When a Zn atom (bonded to 4 O at 1.88 to 2.09 Å) in amorphous In-Ga-Zn-O (In:Ga:Zn = 2:1:3) (sample 2, generated by quenching, no defect introduced) is calculated with r²SCAN (remark: such values missed their lab check; a learned potential made the glass), the ⁶⁷Zn NQCC (C_Q) is -24.7 MHz and the quadrupole asymmetry parameter η is 0.83.

When a Zn atom (bonded to 4 O; 3.79 Å from the defect) at an O vacancy (charge 0; the missing O was bonded to 1 Ga and 2 Zn; nearest metals Ga at 1.6 Å, Zn at 1.6 Å, Zn at 1.7 Å, Zn at 3.2 Å and Ga at 3.3 Å) in amorphous gallium zinc oxide with an atomic Ga:Zn ratio of 1:5 is calculated with HSE06 on r2SCAN geometries (remark: such values missed their lab check; a learned potential made the glass), the ⁶⁷Zn NQCC (C_Q) is -6.5 MHz.

When a Zn atom (bonded to 4 O; 2.53 Å from the defect) at an O vacancy holding two H (charge +2; as one H on metal and a hydroxyl; the missing O was bonded to 1 In and 3 Zn; nearest metals Zn at 1.9 Å, Zn at 2.0 Å, Zn at 2.4 Å, In at 2.6 Å and Ga at 3.1 Å) in amorphous In-Ga-Zn-O (In:Ga:Zn = 1:1:4) is calculated with LAK on r2SCAN geometries (remark: such values missed their lab check; a learned potential made the glass), the ⁶⁷Zn NQCC (C_Q) is -31.0 MHz.

We ran r2SCAN with semicore states on a Zn atom (bonded to 5 O at 1.89 to 2.49 Å) in amorphous In-Ga-Zn-O (In:Ga:Zn = 2:1:1) (sample 3, generated by quenching, no defect introduced) (remark: such values missed their lab check; a learned potential made the glass) and found that its ⁶⁷Zn NQCC (C_Q) is -24.5 MHz.

When a Zn atom (bonded to 4 O; 3.51 Å from the defect) at interstitial H (charge -1; as H on metal; nearest metals Ga at 1.6 Å, Zn at 2.4 Å, Ga at 3.3 Å, Zn at 3.4 Å and Zn at 3.5 Å) in a-InGaZnO4 at a low density of 4.75 g/cm³ is calculated with HSE06 on r2SCAN geometries (remark: such values missed their lab check; a learned potential made the glass; usually not the lowest form at this charge), the ⁶⁷Zn NQCC (C_Q) is -20.1 MHz.

We ran LAK on r2SCAN geometries on a Zn atom (bonded to 4 O; 4.00 Å from the defect) at interstitial H (charge -1; as a hydroxyl; nearest metals Ga at 2.3 Å, In at 2.4 Å, In at 2.4 Å, Zn at 2.5 Å and Ga at 2.5 Å) in amorphous In-Ga-Zn-O (In:Ga:Zn = 2:2:1) (remark: such values missed their lab check; a learned potential made the glass; it may ionize in a larger cell; metals trap two of the electrons, and in HSE06 such forms are almost never as stable as charge +1) and found that its ⁶⁷Zn NQCC (C_Q) is -23.9 MHz.

When a Zn atom (bonded to 4 O; 3.28 Å from the defect) at interstitial H (charge +1; as a hydroxyl; nearest metals Ga at 2.4 Å, Zn at 2.5 Å, Zn at 2.6 Å, Ga at 2.8 Å and Zn at 3.1 Å) in amorphous gallium zinc oxide with an atomic Ga:Zn ratio of 1:2 is calculated with LAK on r2SCAN geometries (remark: such values missed their lab check; a learned potential made the glass), the ⁶⁷Zn NQCC (C_Q) is 29.0 MHz.

When a Zn atom (bonded to 4 O; 2.28 Å from the defect) at an O vacancy (charge +2; the missing O was bonded to 1 In and 3 Zn; nearest metals Zn at 2.3 Å, Zn at 2.3 Å, Zn at 2.5 Å, In at 2.5 Å and Zn at 3.0 Å) in amorphous indium zinc oxide with an atomic In:Zn ratio of 1:1 is calculated with HSE06 on r2SCAN geometries (remark: such values missed their lab check; a learned potential made the glass; the sign means little, as η is near 1), the ⁶⁷Zn NQCC (C_Q) is -19.2 MHz.

When a Zn atom (with a share of the trapped electrons; neighbours O at 1.96, 2.02 and 2.13 Å; nearest metal Zn at 2.54 Å; 1.44 Å from the defect) at an O vacancy (charge 0; the missing O was bonded to 1 In and 3 Zn; nearest metals Zn at 1.4 Å, Zn at 1.8 Å, In at 2.0 Å, Zn at 2.5 Å and Zn at 3.1 Å) in amorphous indium zinc oxide with an atomic In:Zn ratio of 1:3 is calculated with HSE06 on r2SCAN geometries (remark: such values missed their lab check; a learned potential made the glass; the structure isn't a minimum in HSE06), the ⁶⁷Zn NQCC (C_Q) is 14.8 MHz and the quadrupole asymmetry parameter η is 0.87.

We ran LAK on r2SCAN geometries on a Zn atom (bonded to 4 O; 3.72 Å from the defect) at an O vacancy holding one H (charge -1; as H on metal; the missing O was bonded to 2 Ga and 2 Zn; nearest metals Ga at 1.1 Å, Ga at 1.7 Å, Zn at 2.5 Å, Ga at 3.2 Å and Zn at 3.4 Å) in amorphous gallium zinc oxide with an atomic Ga:Zn ratio of 2:1 (remark: such values missed their lab check; a learned potential made the glass; metals trap two of the electrons, and in HSE06 such forms are almost never as stable as charge +1; includes a lasting rearrangement of the glass) and found that its ⁶⁷Zn NQCC (C_Q) is -24.2 MHz.

When a Zn atom (neighbours O at 1.94, 2.01, 2.06, 2.10 and 2.22 Å; nearest metal Zn at 2.79 Å; 2.58 Å from the defect) at interstitial H (charge +1; as a hydroxyl; nearest metals Ga at 2.5 Å, Zn at 2.6 Å, Ga at 2.8 Å, Ga at 3.4 Å and Zn at 3.5 Å) in amorphous Ga-Zn oxide (Ga:Zn = 5:1) is calculated with HSE06 on r2SCAN geometries (remark: such values missed their lab check; a learned potential made the glass; includes a lasting rearrangement of the glass), the ⁶⁷Zn NQCC (C_Q) is 13.8 MHz and the quadrupole asymmetry parameter η is 0.66.

When a Zn atom (with a share of the trapped electrons; neighbours O at 1.91, 1.91 and 2.11 Å; nearest metal In at 2.70 Å; 3.77 Å from the defect) at interstitial H (charge -1; as a hydroxyl; nearest metals In at 2.4 Å, In at 2.5 Å, Ga at 2.9 Å, Ga at 2.9 Å and In at 3.1 Å) in amorphous In-Ga-Zn-O (In:Ga:Zn = 4:2:3) is calculated with LAK on r2SCAN geometries (remark: such values missed their lab check; a learned potential made the glass; it may ionize in a larger cell; metals trap two of the electrons, and in HSE06 such forms are almost never as stable as charge +1; includes a lasting rearrangement of the glass), the ⁶⁷Zn NQCC (C_Q) is -28.5 MHz and the quadrupole asymmetry parameter η is 0.11.

When a Zn atom (bonded to 4 O; 2.62 Å from the defect) at interstitial H (charge -1; as a hydroxyl; nearest metals Ga at 2.4 Å, Zn at 2.6 Å, In at 2.8 Å, In at 2.9 Å and Ga at 3.2 Å) in amorphous In-Ga-Zn-O (In:Ga:Zn = 1:4:1) is calculated with r²SCAN (remark: such values missed their lab check; a learned potential made the glass; metals trap two of the electrons, and in HSE06 such forms are almost never as stable as charge +1), the ⁶⁷Zn NQCC (C_Q) is 25.3 MHz and the quadrupole asymmetry parameter η is 0.61.

When a Zn atom (bonded to 4 O; 3.39 Å from the defect) at an O vacancy holding one H (charge +1; as H on metal; the missing O was bonded to 2 In, 1 Ga and 1 Zn; nearest metals In at 2.1 Å, Ga at 2.1 Å, In at 2.2 Å, Zn at 2.4 Å and Zn at 3.4 Å) in amorphous In-Ga-Zn oxide (In:Ga:Zn = 4:1:1) is calculated with HSE06 on r2SCAN geometries (remark: such values missed their lab check; a learned potential made the glass), the ⁶⁷Zn NQCC (C_Q) is 24.4 MHz.

We ran HSE06 on r2SCAN geometries on a Zn atom (bonded to 5 O at 1.94 to 2.24 Å) in amorphous In-Ga-Zn-O (In:Ga:Zn = 2:1:2) (sample 3, generated by quenching, no defect introduced) (remark: such values missed their lab check; a learned potential made the glass) and found that its ⁶⁷Zn NQCC (C_Q) is -12.0 MHz.

We ran r²SCAN on a Zn atom (bonded to 4 O at 1.90 to 2.31 Å) in amorphous In-Ga-Zn-O (In:Ga:Zn = 1:3:2) (sample 3, generated by quenching, no defect introduced) (remark: such values missed their lab check; a learned potential made the glass) and found that its ⁶⁷Zn NQCC (C_Q) is 49.3 MHz and its quadrupole asymmetry parameter η is 0.46.